Computed values

Crystal & Space group & System & Method & Remark & E_surf [J/m²] \\
\hline
Ru5Rh & R32 & (10-10) surface, 5.4 Å film & r2SCAN+D3(BJ) & doubtful: it includes the strain energy of another functional's geometry & 3.92 \\